Simulation summary

1. zirconium silicate (ZrSiO₄) (space group I4₁/amd, no. 141), Cr dopant on a Si site (Cr_Si): DFT-HSE06 (remark: this method missed its lab check) highest stable charge 2 e, lowest stable charge -2 e
2. Cu on Ga's site near the interface of amorphous Al2O3 on amorphous InGa3Zn2O8, 0.4 Å into the amorphous InGa3Zn2O8 from interface 1, at a site bonded to 4 O: DFT-HSE06 (remark: one site in one model; a metastable level; the glass itself may hold the carrier; includes a wider rearrangement of the stack; not converged with the cell's size; its depth differs with its charge) transition level above valence band of amorphous InGa3Zn2O8 (+3/+2) 0.56 eV, transition level below conduction band of amorphous InGa3Zn2O8 (+3/+2) 2.30 eV, transition level above valence band of amorphous Al2O3 (+3/+2) 0.31 eV, transition level below conduction band of amorphous Al2O3 (+3/+2) 5.13 eV
3. 3C-SiC(001)-2×1 with H on all other surface sites, reaction SiH2Cl2(g) → SiHCl2* + H* (dissociative adsorption) at the two atoms of one dimer (bare Si and bare Si), lateral cell area of 1.52 nm²: r²SCAN+rVV10 length of the new Si-Si bond in the product 2.38 Å, length of the new H-Si bond in the product 1.48 Å
4. amorphous ternary oxide containing gallium and zinc in a mole ratio of 5 to 1, Ga atom (bonded to 4 O; to 5 O without the defect; 3.85 Å from the defect) at an O vacancy holding two H (charge 0; as two H on metals; the missing O was bonded to 3 Ga; nearest metals Ga at 1.9 Å, Ga at 2.1 Å, Ga at 2.6 Å, Ga at 3.0 Å and Ga at 3.4 Å): DFT-r2SCAN (remark: such values missed their lab check; a learned potential made the glass) quadrupole coupling C_Q of ⁷¹Ga 28.5 MHz, field-gradient asymmetry η 0.81
5. H interstitial near the amorphous HfO₂/amorphous In₂O₃ interface, on the a-In₂O₃ side, 0.6 Å from interface 1, bonds: 1 O at charge +1, 2 Hf and 1 In at charge -1: DFT-HSE06 (remark: one site in one model; a metastable level; this method missed its lab check) transition level above valence band of amorphous In2O3 (0/-1) 1.06 eV, transition level below conduction band of amorphous In2O3 (0/-1) 0.98 eV, transition level above valence band of amorphous HfO2 (0/-1) 1.35 eV, transition level below conduction band of amorphous HfO2 (0/-1) 4.21 eV
6. interstitial O near the interface of SiO₂ on Si₀.₇₅Ge₀.₂₅(110) strained to Si, 0.3 Å into the Si₀.₇₅Ge₀.₂₅ from interface 1, 2 Si neighbours at charge 0, 2 Si at charge -2: TASK (remark: one site in one model; one charge is only metastable; the same calculation in HSE06 missed its lab check) transition level above valence band of Si0.75Ge0.25 (0/-2) 2.48 eV
7. hydroxylated α-cristobalite SiO₂(101) with 4.9 single silanols per nm², etch step (*CH2)(*O)2SiF + HF(g) + NH3(g) → (*O)2SiF2 + *CH3 + NH3(g) (HF breaking the Si-C back bond, with NH3 as the proton's relay; CH2 in place of one of the site's O neighbours), A = 1.63 nm² per surface cell: transition-state theory on ωB97M-V//r²SCAN+rVV10 (remark: r2SCAN+rVV10 missed its lab check on barriers) log10 of the rate constant of crossing the barrier in s⁻¹ (from the adsorbed state, 25 °C) -25.9, log10 of the rate constant of crossing the barrier in s⁻¹ (from the adsorbed state, 250 °C) -9.5, log10 of the rate constant of crossing the barrier in s⁻¹ (from the adsorbed state, 600 °C) -0.8
8. amorphous mixed oxide of indium, gallium and zinc in the atomic proportions 3:1:2, O atom (bonded to 3 In and 1 Ga; to 2 In and 1 Ga without the defect; 2.80 Å from the defect) at an O vacancy (charge 0; the missing O was bonded to 4 In; nearest metals In at 2.0 Å, In at 2.1 Å, In at 2.2 Å, In at 2.6 Å and Ga at 3.5 Å): LAK on r²SCAN geometries (remark: such values missed their lab check; a learned potential made the glass; includes a lasting rearrangement of the glass) quadrupole coupling C_Q of ¹⁷O -2.93 MHz
9. (0001)-oriented β-Si₃N₄ with surface concentrations of 6.0 × 10¹⁴ NH₂/cm² and 6.0 × 10¹⁴ NH/cm², Cl atom (in Cl5H5HfN3Si2; bonded to Si; Cl-Si 2.35 Å) of the adsorbed product of the step Hf-N-H* + Si2Cl6 → Hf-N-Si(SiCl3)Cl2* + HCl (earlier: HfCl4 binds at N-H and loses Cl as HCl, then NH3 replaces the grafted group's Cl with NH2, releasing HCl (three times); SiCl3 = trichlorosilyl), adsorbate coverage of 0.67 per nm²: r²SCAN+rVV10 (remark: the product may have lower forms) height above the adsorbate-free surface's top heavy atom 3.6 Å
10. SiO₂ on (11̄00) 4H-SiC, added C atom (bonded to 4 C at 1.66 to 1.73 Å; 2.0 Å into the 4H-SiC from the interface) at C on Si's site (charge 0; 2.0 Å into the 4H-SiC from the interface) in a stack: DFT-HSE06 (remark: one small model of the interface) intrinsic-atomic-orbital (IAO) charge of C (ground state) 0.10 e
11. Re segregated at the Σ9 (114)[11̄0] symmetric tilt grain boundary in bcc W, 1 solute atom per 0.85 nm²: DFT-PBEsol (remark: the same calculation in r2SCAN missed its lab check) segregation energy from a substitutional site in bulk W (negative if bound) (most stable site) -0.73 eV
12. anatase TiO2 (space group I41/amd), Mn on Ti's site, charge -2, spin 5/2, about D2d symmetry: DD-PBE0 on HSE06 geometries net spin on all the Mn atoms 4.47 electrons, net spin on all the O atoms 0.27 electrons, net spin on all the Ti atoms 0.26 electrons